Computed values

the aqueous cleavage of the Sn-O bond of Sn(OH)-OSnOH (a cluster model of SnO) by HF with H3O⁺ (3 further explicit waters, etchant at 1 mol/L, its parts already together, a path on which the metal first binds the new group) was studied in ωB97M-V/SMD//B3LYP-D4 (remark: this method missed its lab check; includes the metal's uptake of water; the metal may hold too few waters; forms with a further bridge, which can be much lower, were left out), where its ΔG of the reactant complex vs. separated reactants (25 °C) equals -138.0 kJ/mol, its ΔG of TS1 for Sn-F bond formation at 25 °C with respect to the separate reactants equals -118.9 kJ/mol, its relative free energy of the pre-cleavage intermediate carrying a new non-aqua ligand on the metal (25 °C, sum of isolated reactants set to zero) equals -163.1 kJ/mol and its Gibbs free energy of the product complex relative to the separated reactants at 25 °C equals -143.1 kJ/mol.
Within DFT-r2SCAN, an O atom (bonded to 1 In and 2 Zn; 1.42 Å from the defect) at interstitial H (charge +1; as a hydroxyl; nearest metals Zn at 2.4 Å, Zn at 2.4 Å, Zn at 2.5 Å, Zn at 2.6 Å and In at 2.6 Å) in amorphous In-Zn oxide (In:Zn = 1:2) (remark: such values missed their lab check; a learned potential made the glass) is found to have a ¹⁷O quadrupole coupling C_Q (eQV_zz/h) of 2.44 MHz and an electric field gradient asymmetry parameter of 0.64.
The band of the skeletal bend at Si bonded to C, two O and Si (mixed with the motion of the slab's own bonds; the 3rd highest in wavenumber of 3 such; one mode per cell) at the reacting site after the step Si-H* + SiPh(OMe)3 → Si-SiPh(OMe)2* + MeOH on H-saturated Si(100)-2×1 (two H per dimer, one on each Si) (in-plane cell area of 1.2 nm²) was studied in DFT-PBEsol (remark: the product may have lower forms; less sure, as it couples to atoms that were held), where its harmonic vibrational wavenumber ν̃ equals 296 1/cm.
F on O's site next to Sn on Hf's site in monoclinic HfO2 (P21/c) (charge 0, spin 1/2, on the O site with 3 Hf at a mean 2.08 Å, about C1 symmetry, nucleus: O with 3 Hf at 2.09 to 2.20 Å, 2.55 Å from the atom with the most spin) was studied in r²SCAN on HSE06 geometries (remark: this charge is never the stable one; in a test radical the isotropic part was over 25% off the all-electron value), where its ¹⁷O A_iso equals -56.7 MHz and its ¹⁷O anisotropic hfi parameter (A∥ − a)/2 equals -9.33 MHz.
Within B2GP-PLYP-D3(BJ)//ωB97X-D3(BJ), the gas-phase dissociative ionization e⁻ + Zr(tBu)(OMe)3 → Zr(tBu)(OMe)2⁺ + OCH3 + 2 e⁻ (remark: not checked against measurements) is found to have a thermodynamic threshold energy at 0 K of 10.50 eV.
Pd in place of one Mo atom in the top plane of the stepped Mo(321) surface was studied in rev-vdW-DF2 (remark: this method missed its lab check on pure metals), where its substitution energy of Pd for Mo relative to bulk Pd and bulk Mo equals -0.78 eV and its energy of segregation from the corresponding site 4.0 Å deep to this site (negative if favorable) equals -1.57 eV.
monolayer ZrSe2 on a polar monolayer of α-In2Se3-type Ga2Se3 (1×1 on 1×1 cells, the polar layer strained to fit, as the polar layer's dipole switches from away from ZrSe2 to toward it) was studied in r²SCAN+rVV10 (remark: not checked against measurements; rough, as the gap is nearly or fully closed), where its ESP step change (top-side vacuum minus bottom-side vacuum) equals 2.454 V.
Within r²SCAN with semicore states, an O atom (bonded to 2 Ga and 2 Zn at 1.88 to 2.13 Å) (the higher in coupling of 2 such) in amorphous Ga-Zn oxide (Ga:Zn = 2:1) (defect-free, quenched sample 3) (remark: such values missed their lab check; a learned potential made the glass) is found to have a ¹⁷O quadrupole coupling C_Q (eQV_zz/h) of 2.92 MHz.